Calculated properties

According to LC-ωPBE-D3(BJ)/SMD//B3LYP-D4, the HCl-assisted H₂O₂ oxidation of the Si-Si bond of the Si model cluster SiH(OH)₂-SiH₃ in aqueous solution (3 more explicit waters, c(etchant) = 1 mol/L, etchant preassembled, oxidation in multiple steps) (remark: this method missed its lab check) has a ΔG of the reactant complex vs. separated reactants (25 °C) of 8.3 kJ/mol, a first transition-state Gibbs energy referenced to infinitely separated reactants (silicon–oxygen bond formation and 2 hydrogen transfers, 25 °C) of 53.6 kJ/mol, a Gibbs free energy of the intermediate (adduct) relative to the separated reactants at 25 °C of 42.1 kJ/mol, a G_rel of TS2 (Si–O formation + Si–Si scission + O–O scission + H transfer, 25 °C, zero at isolated reactants) of 111.7 kJ/mol and a ΔG of the product complex vs. separated reactants (25 °C) of -535.0 kJ/mol.
At the r2SCAN on HSE06 geometries level, the C–Mg complex (CN–MgAl) in 2H-aluminium nitride (charge -1, spin 1/2, about C3v symmetry, nucleus: N with 4 Al at 1.88 to 1.92 Å, 2.94 Å from the atom with the most spin, mean of 3 alike) (remark: in a test radical the isotropic part was over 25% off the all-electron value) shows a ¹⁴N isotropic hyperfine coupling constant of 7.78 MHz and a ¹⁴N dipolar HFCC A_dip (A∥ = A_iso + 2A_dip) of 2.31 MHz.
At the DFT (r2SCAN) level, a Ga atom (bonded to 5 O; 3.99 Å from the defect) at interstitial H (charge +1; as a hydroxyl; nearest metals In at 2.6 Å, In at 2.6 Å, In at 2.8 Å, Ga at 2.8 Å and Ga at 3.0 Å) in a-InGaO (In:Ga = 2:1) (remark: such values missed their lab check; a learned potential made the glass; the sign means little, as η is near 1) shows a C_Q(⁷¹Ga) of 11.7 MHz and a η (EFG) of 0.96.
At the LAK on r2SCAN geometries level, the metal atom (of those within 4 Å) whose 1s level changes most at interstitial H (charge +1) in low-density amorphous structure of InGaZnO₄ at 5.53 grams per cubic centimetre (remark: such values missed their lab check, which had only other elements; a learned potential made the glass; some sites include a lasting rearrangement of the glass) shows a mean magnitude of the ¹¹⁵In quadrupolar coupling constant C_Q over 12 sites where that atom is In of 246 MHz, a minimum magnitude of the ¹¹⁵In quadrupolar coupling constant C_Q over 12 In sites of 159 MHz, a maximum magnitude of the ¹¹⁵In quadrupolar coupling constant C_Q over 12 In sites of 326 MHz, a 1σ variation over 12 In sites in the unsigned ¹¹⁵In NMR quadrupolar coupling C_Q of 47 MHz and a mean magnitude of the ¹¹⁵In quadrupolar coupling constant C_Q over the 8 sites coordinated by 5 O of 260 MHz.
At the r2SCAN+rVV10 level, the band of the symmetric Mo-F stretch of F bonded to three Mo (one mode per cell) at the reacting site after the step WF6 → WF5* + F* on bare Mo(110) (1.1 nm² cell) (remark: the product may have lower forms) shows a mean length of the bonds involved in the stretch of 2.182 Å and a Cartesian spring constant between the bonded atoms along the internuclear axis of 5.6 eV/Å².
At the DFT (r2SCAN) level, bulk SiGe (F-43m) in which 3.12% of the silicon sites are occupied by zinc (impurity density 7.3×10²⁰ cm⁻³) (chemically ordered alloy, periodic neutral impurities, r2SCAN lattice of the undoped host, spin-orbit coupling neglected) (remark: not checked against measurements) shows a Fermi level depth below the valence band maximum (undoped host, rigid-band approximation, same hole concentration) of 0.451 eV and a rigid-band density of states at the Fermi level of the undoped host at the same hole concentration of 5.5e+21 per eV per cm³.
At the harmonic transition-state theory on RPBE//rev-vdW-DF2 level, the reaction AlH3Cl* → AlH3* + Cl* on Al/Ru-terminated RuAl(110) (remark: the saddle is mainly another motion than the bond's breaking) shows a lg(k_fwd/s⁻¹) at 200 °C of 10.8, a lg(k_fwd/s⁻¹) at 300 °C of 11.1, a lg(k_fwd/s⁻¹) at 400 °C of 11.4 and a lg(k_rev/s⁻¹) at 300 °C, site-normalised, unit coverages of 10.2.
At the DFT (r2SCAN) level, interstitial H in amorphous In2O3 (in cells of 150 atoms) (-1 charge state, H–In bond lengths 1.85 Å and 1.94 Å, shortest H···O distance 2.51 Å) (remark: a learned potential made the glass; this method's wavenumbers just missed their lab check) shows a harmonic ν_max of H of 1454 cm-1 and a net Bader charge of H of -0.42 e.
At the PBE0-D3(BJ)/SMD//B3LYP-D4 level, the aqueous cleavage of the B-N bond of B(NH2)2-NHB(NH2)2 (a cluster model of boron nitride) by H3PO4 (3 further explicit waters, etchant at 1 mol/L, associative path) (remark: this method missed its lab check) shows a ΔG of the reactant complex vs. separated reactants (25 °C) of -9.7 kJ/mol, a ΔG‡(TS1) vs. separated reactants (B–O formation + H transfer, 25 °C) of 18.1 kJ/mol, a Gibbs free energy at 25 °C of adduct intermediate Int1 referenced to the infinitely separated reactants of -60.5 kJ/mol, a G(TS2) − G(separated reactants) for H transfer at 25 °C of -49.5 kJ/mol, a ΔG(separated reactants → adduct Int2) at 25 °C of -49.5 kJ/mol and a free energy of the H-transfer transition state TS3 relative to the isolated reactants at 25 °C of -46.3 kJ/mol.
At the LC-ωPBE-D3(BJ)/SMD//B3LYP-D4 level, the aqueous cleavage of the Si-O bond of Si(C(CH3)3)(OH)2-OSiH3 (a cluster model of a low-k film or a silane's monolayer) by water (helped by H3PO4) (microsolvated by 3 extra waters, 1 mol/L etchant, associative route) (remark: this method missed its lab check; the change with temperature is unreliable) shows a lg(k/s⁻¹) per bond from Eyring theory at 80 °C and c(etchant) = 1 mol/L of -6.1 and a lg(k/s⁻¹) per bond from Eyring theory at 160 °C and c(etchant) = 1 mol/L of -4.6.
According to binary-encounter-Bethe (BEB) theory on Hartree-Fock orbitals with an ωB97M-V threshold, gaseous SiH2FI (name: fluoroiodosilane) (remark: this method missed its lab check) has a peak total electron-impact ionisation cross-section of 9.19 Å².
At the BEEF-vdW on rev-vdW-DF2 geometries level, an ordered monolayer of the sulfonic acid C4H10O3S (R-SO3H → RSO3* + H*, R = butyl, H* on a surface anion) on uncovered β-Ga₂O₃ (010) surface (1.46 × 10¹⁴ molecules/cm², 1 per cell) (remark: this kind of calculation missed its lab check; such changes were mostly too negative) shows a work function shift ΔΦ on coating (vacuum-level step, excluding band bending) of -0.52 eV.
At the DFT (r2SCAN) level, a Zn atom (bonded to 4 O; 3.33 Å from the defect) at interstitial H (charge +1; as a hydroxyl; nearest metals Zn at 2.3 Å, Zn at 2.4 Å, Ga at 2.6 Å, Zn at 2.7 Å and Zn at 3.1 Å) in a-GaZnO (Ga:Zn = 1:2) (remark: such values missed their lab check; a learned potential made the glass; includes a lasting rearrangement of the glass) shows a ⁶⁷Zn quadrupolar coupling constant C_Q of -18.3 MHz and a η (EFG) of 0.83.
At the r2SCAN on r2SCAN+rVV10 geometries level, a surface O atom (bonded to 3 Ti; 0.1 Å below the adsorbate-free surface's top heavy atom) beside reacted CF2 (turned into CHF2 (with H from the slab, on O)) on O-terminated TiN(111) (1 ML of O on the sites of the next N layer, with H on one third of the O atoms) (θ = 1.08 nm⁻²) (remark: an idealized termination; other products may be lower) shows a Bader charge on O in the ground state of -1.21 e and a Bader charge on core-ionised O, counting the hole's positive charge of -0.80 e.
According to DFT (PBEsol), a single Al adatom at a B step (with a triangular microfacet), with Ti in every second site of its edge, of Al(111) (remark: the same calculation in r2SCAN+rVV10 missed its lab check on barriers; the added element's arrangement is assumed) has an activation energy for adatom hopping along the foot of the step of 0.368 eV, a hopping barrier for interlayer transport down the step, measured from the upper-edge site of 0.387 eV and a step-down diffusion barrier via atomic exchange, relative to the upper-edge site of 0.000 eV.
According to DD-RSH-CAM, a Zr atom occupying an Y lattice site (ZrY) in trigonal yttrium oxide fluoride has a r_min(Zr–O), charge state q = -5 of 2.17 Å and a zirconium displacement from the lattice site in the -5 charge state of 0.42 Å.